{"compound": "Cd2Zn3S3Se2", "space_group": "Cm", "system": "neutral antisite Cd on the Zn sublattice (Cd_Zn) (site 1 of 3), 30-atom cell, from the pure elements", "method": "GAM", "remark": "doubtful: it includes the strain energy of another functional's geometry", "ΔE_f [eV]": 0.24}
{"compound": "calcium palladium germanide CaPdGe", "space_group": "P2_1/c", "system": "(010) slab, 11.4 Å film", "method": "HSE06 hybrid DFT", "computed bandgap energy [eV]": 0.00}
{"compound": "tantalum titanium carbide Ta3TiC4", "space_group": "I4/mmm", "method": "PBEsol+DMFT", "largest long-lived d-shell local moment in the paramagnetic state [μ_B]": 0.000, "instantaneous d-shell moment (maximum over sites) [μ_B]": 1.502, "mass enhancement factor": 1.025}
{"compound": "Cu2SiSSe2", "space_group": "Cmc2_1", "method": "evGW0@PBEsol", "computed bandgap energy [eV]": 1.74}
{"compound": "Y2ZrIr3 intermetallic", "space_group": "P6_3/mmc", "method": "r2SCAN+SOC", "density of electronic states g(E) within roughly 0.4 eV on either side of the Fermi level [states/eV per atom]": 0.583}
{"compound": "yttrium niobium nitride YNbN2", "space_group": "Pnma", "system": "neutral Nb vacancy (V_Nb), 32-atom cell", "method": "DFT (PBEsol)", "density of electronic states g(E) within roughly 0.4 eV on either side of the Fermi level [states/eV per atom]": 0.289}
{"compound": "TiGe", "space_group": "Cmcm", "method": "r2SCAN meta-GGA", "cell volume per atom [A^3/atom]": 16.0}
{"compound": "lithium thallium gallium fluoride LiTl2GaF6", "space_group": "P-3m1", "system": "(11-20) slab, 11.7 Å film", "method": "SevenNet-l3i5 (machine-learned potential)", "γ_surf [J m⁻²]": 0.07}
{"compound": "magnesium hafnium oxide MgHf2O5", "space_group": "Cmcm", "system": "(001) slab, 10.4 Å film", "method": "r2SCAN+rVV10", "electron affinity [eV]": 1.55}
{"compound": "VZrCN", "space_group": "R-3m", "system": "neutral antisite Zr on the vanadium sublattice (Zr_V), 32-atom cell", "method": "r2SCAN meta-GGA", "density of electronic states g(E) within roughly 0.4 eV on either side of the Fermi level [states/eV per atom]": 0.390}
{"compound": "zirconium molybdenum aluminum nitride Zr3MoAl2N2", "space_group": "P3m1", "system": "Bi dopant on a Zr site (Bi_Zr) (site 1 of 3), 1 in 12", "method": "HSE06 hybrid DFT", "density of electronic states g(E) within roughly 0.4 eV on either side of the Fermi level [states/eV per atom]": 0.316}
{"compound": "In3Al2N3P2(010) slab", "space_group": "Cm", "system": "7.2 Å film", "method": "r2SCAN+rVV10", "IP [eV]": 5.34}
{"compound": "Ti2TaNbAl12 intermetallic", "space_group": "P4/mmm", "method": "DFT (PBEsol)", "C33 [GPa]": 258.7, "C44 [GPa]": 107.3, "ν_H": 0.173}
{"compound": "SrPdAuSn2 intermetallic", "space_group": "P4/nmm", "system": "(100) slab, 4.7 Å film", "method": "DFT (PBEsol)", "work function [eV]": 3.46}
{"compound": "rubidium potassium gold antimonide RbKAuSb", "space_group": "Ama2", "system": "neutral H in an interstitial position (H_i), 32-atom cell", "method": "r2SCAN meta-GGA", "total spin magnetic moment of the cell [μ_B]": 1, "maximum spin magnetic moment on a single atom [μ_B]": 0.157}
{"compound": "cesium rhodium oxide Cs4RhO4", "space_group": "I4/m", "system": "(100) slab, 17.2 Å film", "method": "HSE06 hybrid DFT", "remark": "not the ground state", "electron affinity [eV]": 0.96}
{"compound": "WSTe", "space_group": "P1", "system": "As dopant on a Te site (As_Te) (site 1 of 4), 1 in 8", "method": "rVV10", "remark": "doubtful: it relaxed to a cell whose proportions differ from the given one's by over 8%", "energy of substitution [eV]": 0.35}
{"compound": "indium gallium aluminum phosphide InGa2AlP4", "space_group": "Pm", "system": "Hg dopant on an In site (Hg_In), 1 in 4", "method": "PET-MAD-S 1.6 (machine-learned potential)", "energy of substitution [eV]": 1.32}
{"compound": "rutile GeO2", "space_group": "P42/mnm", "system": "Mo substituting for Ge, 1 in 8", "method": "HSE06 hybrid DFT", "remark": "doubtful: two programs disagree under PBEsol", "maximum spin magnetic moment on a single atom [μ_B]": 1.224}
{"compound": "manganese palladium oxide MnPd2O6", "space_group": "P-31m", "method": "HSE06 hybrid DFT", "maximum spin magnetic moment on a single atom [μ_B]": 2.681}
{"compound": "ordered Ge0.375Si0.625", "space_group": "P2/m", "system": "Sb dopant on a Si site (Sb_Si) (site 3 of 5), 1 in 20", "method": "HSE06 hybrid DFT", "energy of substitution [eV]": 1.03}
{"compound": "zirconium platinum silicide ZrPtSi2", "space_group": "P2_1/m", "system": "neutral Si self-interstitial (Si_i), 32-atom cell", "method": "vdW-DF2", "density of electronic states g(E) within roughly 0.4 eV on either side of the Fermi level [states/eV per atom]": 0.337}
{"compound": "vanadium manganese germanide V5Mn6Ge", "space_group": "Cmmm", "system": "(010) slab, 6.0 Å film", "method": "DFT (PBEsol)", "remark": "doubtful", "net spin moment [Bohr magnetons per atom]": 0.35}
{"compound": "Ag6Sn5", "space_group": "C2/c", "system": "neutral Ag interstitial, 44-atom cell, Sn-rich", "method": "r2SCAN meta-GGA", "ΔE_f [eV]": -0.17}
{"compound": "InSbS2", "space_group": "R-3m", "method": "MACE-MPA-0 (machine-learned potential)", "cell volume per atom [A^3/atom]": 25.5}
{"compound": "LaAgZn2 intermetallic", "space_group": "Fm-3m", "system": "(110) slab, 4.8 Å film", "method": "TM", "work function [eV]": 3.27}
{"compound": "tantalum niobium tin arsenide Ta2Nb10Sn3As", "space_group": "Pmmm", "system": "Sb dopant on a Sn site (Sb_Sn) (next to 12 Nb), 1 in 6", "method": "HSEsol", "density of electronic states g(E) within roughly 0.4 eV on either side of the Fermi level [states/eV per atom]": 0.707}
{"compound": "AuCu5 intermetallic", "space_group": "P-62m", "system": "(10-10) slab, 11.7 Å film", "method": "r2SCAN+SOC", "remark": "doubtful: it includes the strain energy of another functional's geometry", "γ_surf [J m⁻²]": 1.60}
{"compound": "HT-TiPtGe(001) slab", "space_group": "Pnma", "system": "3.7 Å film", "method": "HSE06 hybrid DFT", "density of electronic states g(E) within roughly 0.2 eV on either side of the Fermi level [states/eV per atom]": 0.520}
{"compound": "SrAuSbSe3", "space_group": "P21/m", "system": "(010) surface, 6.0 Å film", "method": "r2SCAN meta-GGA", "computed lowest direct bandgap [eV]": 1.085}
{"compound": "titanium copper antimonide TiCuSb", "space_group": "I4/mmm", "system": "(001) slab, 6.7 Å film", "method": "WC", "work function [eV]": 3.80}
{"compound": "Ti2Cu3Al3", "space_group": "Pmmm", "system": "neutral Ti-on-Al antisite (site 1 of 3), 32-atom cell, from the pure elements", "method": "HSE06 hybrid DFT", "remark": "doubtful: it includes the strain energy of another functional's geometry", "ΔE_f [eV]": 1.06}